Calculated properties

At the GGA-PBEsol level, the band of the O-H stretch of weakly hydrogen-bonded OH bonded to two Al (the lower in wavenumber of 2 such; one mode per cell) at the reacting site after the step O-H* + SiMe2(NMe2)2 → O-SiMe2(NMe2)* + HNMe2 on hydroxylated α-Al2O3(0001), with 15.3 bridging OH per nm² (1.4 nm² cell) (remark: not checked against measurements; the product may have lower forms; rough, from few k-points) shows a per-cell infrared absorption intensity summed over x and y in the surface plane of 33 km/mol. According to rev-vdW-DF2, the band of the Ge-Si stretch of SiH3 bonded to Ge (2 modes per cell) at the reacting site after the step Si2H6(g) → SiH3* + SiH3* (at neighbouring atoms of two dimers in one row (bare Ge and bare Ge)) on otherwise hydrogen-saturated 2×1 silicon (001) surface (2.4 nm² cell) (remark: not checked against measurements; the product may have lower forms) has a per-cell infrared absorption intensity for light polarized normal to the surface of 0.0 km/mol. According to r2SCAN+rVV10, the band of the bend of OH bonded to two Hf (the 2nd highest in wavenumber of 5 such; one mode per cell) at the reacting site after the step O-H* + HfBr4 → O-HfBr3* + HBr on hydroxylated monoclinic HfO2(-111), with 2.3 terminal OH and 2.3 bridging OH per nm² (1.3 nm² cell) (remark: not checked against measurements; the product may have lower forms) has a per-cell infrared absorption intensity for light polarized normal to the surface of 16 km/mol. According to GGA-PBEsol, the band of the rock of CH3 bonded to Si (the 2nd highest in wavenumber of 3 such; one mode per cell) at the reacting site before the step O-H* + O-SiMe2(NMe2)* → (O)2SiMe2* + HNMe2 (earlier: SiMe2(NMe2)2 binds at O-H and loses NMe2 as HNMe2) on amorphous SiO2 with 4.1 OH/nm² (1.5 nm² cell) (remark: not checked against measurements; one small patch, and a learned potential made the glass) has a per-cell infrared absorption intensity for light polarized normal to the surface of 0.1 km/mol. According to GGA-PBEsol, the band of the antisymmetric Si-C stretch of CH3 bonded to Si (mixed with the rock of CH3 bonded to Si; skeletal bend at Si bonded to two C, Cl and N; one mode per cell) at the reacting site after the step N-H* + SiMe3Cl → N-SiMe2Cl* + CH4 on β-Si3N4(0001) with 6.0 NH2/nm² and 6.0 NH/nm² (1.5 nm² cell) (remark: not checked against measurements; the product may have lower forms; rough, from few k-points) has a per-cell infrared absorption intensity summed over x and y in the surface plane of 110 km/mol. At the r2SCAN+rVV10 level, the band of the rock of CH3 bonded to N (mixed with the Hf-N stretch of N bonded to two C and Hf; the 3rd highest in wavenumber of 3 such; one mode per cell) at the reacting site after the step N-H* + Hf(NMe2)4 → N-Hf(NMe2)3* + HNMe2 on AlN(10-10) surface with each top-layer Al capped by one NH2 and each top-layer N by one H (0.9 nm² cell) (remark: not checked against measurements; noisy force constants; the product may have lower forms) shows a per-cell infrared absorption intensity for light polarized normal to the surface of 4.8 km/mol. According to GGA-PBEsol, the band of the Si-H stretch of SiH bonded to three Ge (mixed with the Si-H stretch of SiH bonded to two Ge and Si; one mode per cell) at the reacting site before the step Si-H* + Hf(NMe2)4 → Si-Hf(NMe2)3* + HNMe2 on H:Si0.5Ge0.5(100)-2×1 with both atoms of every dimer singly H-terminated (1.2 nm² cell) (remark: not checked against measurements; one random arrangement of the alloy; rough, from few k-points) has a per-cell infrared absorption intensity summed over x and y in the surface plane of 0.0 km/mol. According to r2SCAN+rVV10, the band of the C-H stretch of CH3 bonded to Ru and Si (the highest in wavenumber of 3 such; 2 modes per cell) at the reacting site before the step Cl* + SiMe3* → SiMe3Cl (earlier: SiMe3Cl dissociates at its bond to Cl) on adsorbate-free Ru(0001) (1.0 nm² cell) (remark: not checked against measurements) has a per-cell infrared absorption intensity for light polarized normal to the surface of 3.5 km/mol. At the GGA-PBEsol level, the band of the antisymmetric Ga-N stretch of NH bonded to three Ga (mixed with the skeletal bend at NH bonded to three Ga; skeletal bend at Ga bonded to four N; 11 modes per cell) on GaN(10-10) surface with each top-layer Ga capped by one NH2 and each top-layer N by one H (1.0 nm² cell) (remark: not checked against measurements; less sure, as it couples to atoms that were held; rough, from few k-points) shows a per-cell infrared absorption intensity summed over x and y in the surface plane of 750 km/mol.